According to LDA, a (11$\bar{2}$0)-oriented MnBi surface (P6$_{3}$/mmc, No. 194) (t$_{film}$ = 6.2 Å) has a net magnetic moment of 1.7 μB per atom.
According to LDA+U, Li$_{2}$MnO$_{2}$F (Cc, No. 9) has a net magnetic moment of 0.7 μB per atom.
According to PBE, a (11$\bar{2}$0)-oriented CoAg surface (P$\bar{6}$m2, No. 187) (t$_{film}$ = 6.8 Å) has a net magnetic moment of 0.9 μB per atom.
At the LDA level, a (001)-oriented MnTe$_{2}$ surface (Pa$\bar{3}$, No. 205) (t$_{film}$ = 12.8 Å) shows a net magnetic moment of 1.1 μB per atom.